First-principles data

| Crystal | Symmetry | Theory | Photon energy hν at the 1 per micron onset of direct absorption [eV] | Calculated absorption onset relative to the band gap [eV] | Photon energy hν at the 10 per micron onset of direct absorption [eV] | Optical absorption coefficient for vertical transitions at a wavelength of 589 nm [per μm] | Theoretical maximum power conversion efficiency of a 0.5 μm thick solar cell from direct absorption [%] |
|---|---|---|---|---|---|---|---|
| TiO₂ | Pnma, orthorhombic | r2SCAN shifted to the HSE06 gap | 4.57 | 0.15 | 4.95 | 0.00 | 0.0 |
| CaBeTeO5 | C2/c | r2SCAN shifted to the HSE06 gap | 5.11 | 0.53 | 5.57 | 0.00 | 0.0 |
| Sr₂TeSe | R3m, rhombohedral | r2SCAN+rVV10 shifted to the HSE06 gap | 3.11 | 0.55 | 3.37 | 0.00 | 2.7 |
| Li₄NI | Pbcm, orthorhombic | r2SCAN shifted to the HSE06 gap | 3.18 | 0.38 | 3.68 | 0.00 | 3.5 |
| Al₂Se₃ | I4₁md, tetragonal | r2SCAN+rVV10 shifted to the HSE06 gap | 3.97 | 0.53 | 4.40 | 0.00 | 0.7 |
| Sr₂V₂O₇ | Cmc2₁, orthorhombic | r2SCAN shifted to the HSE06 gap | 3.52 | 0.71 | 3.76 | 0.00 | 0.9 |
| C₁₂H₁₂N₂O₇ | P2₁2₁2, orthorhombic | r2SCAN+rVV10 shifted to the HSE06 gap | 4.35 | 0.42 | 4.54 | 0.00 | 0.0 |
| Tl2PbPaBr8 | P2/m | r2SCAN+rVV10 shifted to the HSE06 gap | 4.48 | 1.27 | 5.57 | 0.00 | 0.1 |
| C12H12Br2N4O3 | P21 | r2SCAN+rVV10 shifted to the HSE06 gap | 4.40 | 0.00 | 4.40 | 0.00 | 0.0 |
| C₂H₆N₄O | P2₁/c, monoclinic | r2SCAN+rVV10 shifted to the HSE06 gap | 6.17 | 0.12 | 6.26 | 0.00 | 0.0 |
| chalcopyrite AgAlS₂ | I4̄2d, tetragonal | r2SCAN shifted to the HSE06 gap | 3.34 | 0.19 | 4.55 | 0.00 | 2.2 |
| amarantite (Fe₂O(SO₄)₂·7H₂O) | - | r2SCAN+U+rVV10 shifted to the HSE06 gap | 3.99 | 0.10 | 4.22 | 0.00 | 0.0 |
| BaUO₂(PO₄)F | P2₁/c, monoclinic | r2SCAN shifted to the HSE06 gap | 4.32 | 0.05 | 4.52 | 0.00 | 0.0 |
| K2BiMoO4(PO4) | Ibca | r2SCAN shifted to the HSE06 gap | 4.87 | 0.12 | 4.91 | 0.00 | 0.0 |
| RbHgGaF₆ | P312, trigonal | r2SCAN shifted to the HSE06 gap | 6.22 | 1.04 | 6.67 | 0.00 | 0.0 |
| LiTlReCl₆ | P3̄1c, trigonal | r2SCAN+rVV10 shifted to the HSE06 gap | 2.92 | 0.10 | 3.09 | 0.00 | 4.6 |
| CsPbScF6 | P312 | r2SCAN shifted to the HSE06 gap | 6.43 | 0.28 | 6.43 | 0.00 | 0.0 |
| Cs3TiF7 | P4/mbm | r2SCAN shifted to the HSE06 gap | 7.25 | 2.06 | 7.44 | 0.00 | 0.0 |
| EuB4O7 | Pmn21 | r2SCAN shifted to the HSE06 gap | 4.91 | 0.08 | 5.41 | 0.00 | 0.0 |
| Cs₂GeS₄ | C2/m, monoclinic | r2SCAN+rVV10 shifted to the HSE06 gap | 3.82 | 0.40 | 4.12 | 0.00 | 0.5 |
| CoMn₅O₁₂ | C2/m, monoclinic | r2SCAN+U+rVV10 shifted to the HSE06 gap | 2.92 | 0.20 | 3.10 | 0.00 | 5.1 |
| Na₃V₅O₁₄ | P31m, trigonal | r2SCAN shifted to the HSE06 gap | 3.70 | 0.06 | 3.84 | 0.00 | 0.5 |
| Na₂CoPt₂O₆ | C2/m, monoclinic | r2SCAN+U shifted to the HSE06 gap | 3.33 | 0.22 | 3.81 | 0.00 | 2.0 |
| MgZnSeS | R3m, rhombohedral | r2SCAN shifted to the HSE06 gap | 3.06 | 0.03 | 4.02 | 0.00 | 3.8 |